First-principles data

BaCa$_5$Mg$_6$ (Cmmm, orthorhombic) was studied in r2SCAN, where its spectral position of the reflectivity minimum equals 410 nm and its dip reflectance equals 54 %.
Rb$_2$Pd$_3$P$_2$ (C2, monoclinic) was studied in r2SCAN+rVV10, where its spectral position of the reflectivity minimum equals 520 nm and its dip reflectance equals 24 %.
Within r2SCAN, ScTi2NbN4 (P2/m) is found to have a spectral position of the reflectivity minimum of 420 nm and a dip reflectance of 12 %.
LaMgB (Cmcm, orthorhombic) was studied in r2SCAN, where its spectral position of the reflectivity minimum equals 400 nm and its dip reflectance equals 47 %.
Sc$_4$Ni$_2$RhGa (R$\bar{3}$m, rhombohedral) was studied in r2SCAN, where its spectral position of the reflectivity minimum equals 420 nm and its dip reflectance equals 37 %.
Within r2SCAN, tetragonal SmNi2Si2 (No. 139) is found to have a spectral position of the reflectivity minimum of 530 nm and a dip reflectance of 33 %.
Within r2SCAN, ThSc$_3$Ru$_4$ (R$\bar{3}$m, rhombohedral) is found to have a spectral position of the reflectivity minimum of 420 nm and a dip reflectance of 45 %.
CaHfRh$_2$ (P4/mmm, tetragonal) was studied in r2SCAN, where its spectral position of the reflectivity minimum equals 420 nm and its dip reflectance equals 32 %.
Within r2SCAN, La2Pd3PtSn4 (P-4m2) is found to have a spectral position of the reflectivity minimum of 460 nm and a dip reflectance of 32 %.
Ta3Nb (Fm-3m) was studied in r2SCAN, where its spectral position of the reflectivity minimum equals 570 nm and its dip reflectance equals 38 %.
Within r2SCAN, YZn$_4$Ga$_2$ (Cmmm, orthorhombic) is found to have a spectral position of the reflectivity minimum of 420 nm and a dip reflectance of 59 %.
Within r2SCAN+rVV10, BaLaSe$_2$ (R$\bar{3}$m, rhombohedral) is found to have a spectral position of the reflectivity minimum of 530 nm and a dip reflectance of 6 %.
FeCuAl2 (P4/mmm) was studied in r2SCAN, where its spectral position of the reflectivity minimum equals 490 nm and its dip reflectance equals 45 %.
CuAuSn$_2$Se$_4$ (Fmm2, orthorhombic) was studied in r2SCAN+rVV10, where its spectral position of the reflectivity minimum equals 430 nm and its dip reflectance equals 34 %.
Zr2PTe (P63/mmc) was studied in r2SCAN, where its spectral position of the reflectivity minimum equals 410 nm and its dip reflectance equals 35 %.
Within r2SCAN, CuGePSe (R3m, rhombohedral) is found to have a spectral position of the reflectivity minimum of 710 nm and a dip reflectance of 29 %.